First-principles data

a-GaZnO (Ga:Zn = 5:1), O atom (neighbours Ga at 1.78 Å (which has 4 O), Zn at 1.95 Å (5 O), Zn at 1.97 Å (4 O); 3.54 Å from the defect) at an O vacancy (charge 0; the missing O was bonded to 3 Ga and 1 Zn; nearest metals Ga at 1.6 Å, Ga at 1.8 Å, Ga at 2.1 Å, Zn at 2.7 Å and Ga at 3.5 Å), broadened by 1 eV, energy scale aligned to the experimental peak of ZnO by LAK with a full core hole on r2SCAN geometries (remark: such values missed their lab check; a learned potential made the glass) -> onset of the O K-edge absorption (where the cross-section reaches 0.25 Mb) 531.86 eV, centroid of the O K-edge absorption (over 528 to 548 eV) 538.80 eV, peak energy of the O K-edge absorption (1st of 3 peaks) 534.7 eV, peak energy of the O K-edge absorption (2nd of 3 peaks) 540.3 eV, peak energy of the O K-edge absorption (3rd of 3 peaks) 544.0 eV
amorphous InGaZnO4 of low density (4.75 g/cm³), O atom (neighbours Zn at 1.83 Å (which has 3 O), Ga at 1.85 Å (4 O), Ga at 2.15 Å (5 O)), defect-free, quenched sample 8, 1 eV broadening, energy scale calibrated to ZnO's measured peak by r2SCAN with half a core hole (remark: such values missed their lab check; a learned potential made the glass) -> onset of the O K-edge absorption (where the cross-section reaches 0.25 Mb) 531.41 eV, centroid of the O K-edge absorption (over 528 to 548 eV) 538.90 eV, peak energy of the O K-edge absorption (1st of 4 peaks) 534.9 eV, peak energy of the O K-edge absorption (2nd of 4 peaks) 537.2 eV, peak energy of the O K-edge absorption (3rd of 4 peaks) 539.4 eV, peak energy of the O K-edge absorption (4th of 4 peaks) 543.8 eV